| Formula | Space group | Method | Result |
|---|---|---|---|
| tetrarooseveltite (bismuth(III) arsenate) | - | r²SCAN | electron density of states mass 1.6 m_e; effective density of conduction states at 300 K 5e+19 per cm³; distance to the next conduction band 1.01 eV; hole mass 1.3 m_e; hole density of states mass 3.0 m_e; effective density of valence states at 300 K 1.3e+20 per cm³ |
| La4SeS5 | Immm | r2SCAN+rVV10 | electron density of states mass 1.3 m_e; effective density of conduction states at 300 K 3.6e+19 per cm³; distance to the next conduction band 2.04 eV; hole mass 1.1 m_e; hole density of states mass 2.9 m_e; effective density of valence states at 300 K 1.2e+20 per cm³ |
| perovskite YbCoO3 | - | r2SCAN+U | electron density of states mass 20 m_e; effective density of conduction states at 300 K 2.3e+21 per cm³; distance to the next conduction band of its spin 0.00 eV; distance to the conduction bottom of the other spin 1.15 eV; hole mass 4.2 m_e; hole density of states mass 4.4 m_e |
| Ca2VF8 | C2/m, #12 | r2SCAN+U | electron density of states mass 11 m_e; effective density of conduction states at 300 K 9.2e+20 per cm³; distance to the next conduction band of its spin 0.00 eV; distance to the conduction bottom of the other spin 0.74 eV; hole density of states mass 26 m_e; effective density of valence states at 300 K 3.3e+21 per cm³ |
| Mg2PaN3 | Immm, #71 | r²SCAN | electron density of states mass 3.2 m_e; effective density of conduction states at 300 K 1.4e+20 per cm³; distance to the next conduction band 0.57 eV; hole mass 0.74 m_e; hole density of states mass 1.7 m_e; effective density of valence states at 300 K 5.6e+19 per cm³ |
| calcium indium sulfide | Imma, #74 | r²SCAN | electron density of states mass 0.16 m_e; effective density of conduction states at 300 K 1.6e+18 per cm³; distance to the next conduction band 0.80 eV; hole mass 0.88 m_e; hole density of states mass 1.7 m_e; effective density of valence states at 300 K 5.5e+19 per cm³ |
| LiCa3P2H | Pnma, #62 | r²SCAN | electron density of states mass 3.2 m_e; effective density of conduction states at 300 K 1.4e+20 per cm³; distance to the next conduction band 0.00 eV; hole mass 0.83 m_e; hole density of states mass 2.2 m_e; effective density of valence states at 300 K 8.2e+19 per cm³ |
| Li3GdI2Br4 | C2, #5 | r2SCAN+rVV10 | electron density of states mass 33 m_e; effective density of conduction states at 300 K 4.7e+21 per cm³; distance to the next conduction band of its spin 0.04 eV; distance to the conduction bottom of the other spin 0.82 eV; hole mass 0.92 m_e; hole density of states mass 1.1 m_e |
| CaW2O6 | C2/m, #12 | r2SCAN+U | electron density of states mass 3.7 m_e; effective density of conduction states at 300 K 1.8e+20 per cm³; distance to the next conduction band of its spin 0.39 eV; distance to the conduction bottom of the other spin 0.64 eV; hole mass 5.1 m_e; hole density of states mass 6.8 m_e |
| BaIr4In2Ge4 | I-42m | r²SCAN | electron density of states mass 3.5 m_e; effective density of conduction states at 300 K 1.6e+20 per cm³; distance to the next conduction band 0.16 eV; hole mass 0.37 m_e; hole density of states mass 0.59 m_e; effective density of valence states at 300 K 1.1e+19 per cm³ |
| Rb2NaScBr6 | Fm-3m, #225 | r2SCAN+rVV10 | electron density of states mass 12 m_e; effective density of conduction states at 300 K 1e+21 per cm³; distance to the next conduction band 0.00 eV; hole mass 1.7 m_e; hole density of states mass 6.5 m_e; effective density of valence states at 300 K 4.2e+20 per cm³ |
| K2La(NO3)5·2H2O | Fdd2, #43 | r²SCAN | electron density of states mass 16 m_e; effective density of conduction states at 300 K 1.6e+21 per cm³; distance to the next conduction band 0.00 eV; hole mass 45 m_e; hole density of states mass 16 m_e; effective density of valence states at 300 K 1.6e+21 per cm³ |
| cubic rubidium hexafluorogermanate | - | r²SCAN | electron density of states mass 0.63 m_e; effective density of conduction states at 300 K 1.2e+19 per cm³; distance to the next conduction band 3.41 eV; hole mass 15 m_e; hole density of states mass 31 m_e; effective density of valence states at 300 K 4.3e+21 per cm³ |
| Sn2Te3 | Pnma | r2SCAN+rVV10 | electron density of states mass 1.8 m_e; effective density of conduction states at 300 K 5.9e+19 per cm³; distance to the next conduction band 0.00 eV; hole mass 0.27 m_e; hole density of states mass 0.69 m_e; effective density of valence states at 300 K 1.4e+19 per cm³ |
| LiSr2US5 | Cmc21, #36 | r²SCAN | electron density of states mass 8.6 m_e; effective density of conduction states at 300 K 6.3e+20 per cm³; distance to the next conduction band of its spin 0.00 eV; hole density of states mass 20 m_e; effective density of valence states at 300 K 2.2e+21 per cm³; distance to the next valence band of its spin 0.00 eV |
| MgSc2HfS6 | R3, #146 | r²SCAN | electron density of states mass 4.2 m_e; effective density of conduction states at 300 K 2.1e+20 per cm³; distance to the next conduction band 0.05 eV; hole mass 0.78 m_e; hole density of states mass 0.85 m_e; effective density of valence states at 300 K 2e+19 per cm³ |
| RbInS2 | C2/c | r2SCAN+rVV10 | electron density of states mass 0.31 m_e; effective density of conduction states at 300 K 4.2e+18 per cm³; distance to the next conduction band 0.58 eV; hole mass 2.2 m_e; hole density of states mass 6.9 m_e; effective density of valence states at 300 K 4.6e+20 per cm³ |
| beta-K2SO4-type cesium selenate | - | r²SCAN | electron density of states mass 0.52 m_e; effective density of conduction states at 300 K 9.5e+18 per cm³; distance to the next conduction band 0.73 eV; hole mass 13 m_e; hole density of states mass 16 m_e; effective density of valence states at 300 K 1.6e+21 per cm³ |
| Na7Fe3O8 | P-1, #2 | r2SCAN+U | electron density of states mass 0.63 m_e; effective density of conduction states at 300 K 1.2e+19 per cm³; distance to the next conduction band of its spin 0.25 eV; hole density of states mass 15 m_e; effective density of valence states at 300 K 1.5e+21 per cm³; distance to the next valence band of its spin 0.06 eV |
| Ba2PuO2(AsO4)2 | C2/m, #12 | r²SCAN | electron density of states mass 11 m_e; effective density of conduction states at 300 K 9.1e+20 per cm³; distance to the next conduction band of its spin 0.03 eV; distance to the conduction bottom of the other spin 0.31 eV; hole mass 7.0 m_e; hole density of states mass 5.5 m_e |
| NaBi(CO3)2 | C2/c | r²SCAN | electron density of states mass 3.1 m_e; effective density of conduction states at 300 K 1.4e+20 per cm³; distance to the next conduction band 0.16 eV; hole mass 4.2 m_e; hole density of states mass 7.0 m_e; effective density of valence states at 300 K 4.6e+20 per cm³ |
| SrTiTeO6 | P312 | r²SCAN | electron density of states mass 1.1 m_e; effective density of conduction states at 300 K 2.9e+19 per cm³; distance to the next conduction band 1.10 eV; hole mass 6.7 m_e; hole density of states mass 14 m_e; effective density of valence states at 300 K 1.3e+21 per cm³ |
| Na5IO4Cl2 | Amm2, #38 | r²SCAN | electron density of states mass 5.9 m_e; effective density of conduction states at 300 K 3.6e+20 per cm³; distance to the next conduction band 0.95 eV; hole mass 14 m_e; hole density of states mass 10 m_e; effective density of valence states at 300 K 8.3e+20 per cm³ |
| K4Pu3ZrO12 | Im-3m | r²SCAN | electron density of states mass 11 m_e; effective density of conduction states at 300 K 9.6e+20 per cm³; distance to the next conduction band of its spin 0.02 eV; hole mass 12 m_e; hole density of states mass 6.2 m_e; effective density of valence states at 300 K 3.9e+20 per cm³ |